Simulation summary

With PBEsol, we obtain for the (11-20) surface of ScAlN2 in R-3m (6.1 Å film) a specific surface energy of 2.66 J m-2.
With PBE+D3(BJ), we obtain for a (10-10)-oriented LiCl surface in P63mc (13.6 Å film) (remark: doubtful: it includes the strain energy of another functional's geometry) a specific surface energy of 0.36 J m-2.
Calculations on a (10-11)-oriented In surface in R-3m (14.4 Å film) with RPBE (remark: doubtful: it includes the strain energy of another functional's geometry) yield a specific surface energy of 0.20 J m-2. Experiment gives In (I4/mmm) a mean surface energy of 0.63 J/m² (generally measured just below melting point).
Calculations on a (110)-oriented NbNiSi surface in F-43m (10.0 Å film) with WC (remark: doubtful: it includes the strain energy of another functional's geometry) yield a specific surface energy of 2.13 J m-2.
With r2SCAN, we obtain for a (110)-oriented rutile-type SiO2 surface (5.9 Å film) a specific surface energy of 1.13 J m-2. Experiment gives SiO2 (amorphous) a mean surface energy of 0.26 J/m² (siloxane (Si-O-Si) surface).
Calculations on a (100)-oriented BaAg2As2 surface in I4/mmm (9.0 Å film) with PBE (remark: doubtful: it includes the strain energy of another functional's geometry) yield a specific surface energy of 0.77 J m-2.
Calculations on a (11-20)-oriented Al2CS surface in R-3m (9.6 Å film) with PBEsol (remark: doubtful: it includes the strain energy of another functional's geometry) yield a specific surface energy of 1.68 J m-2.
Calculations on a (11-20)-oriented MgAl7 surface in R-3m (7.2 Å film) with PBEsol yield a specific surface energy of 1.03 J m-2.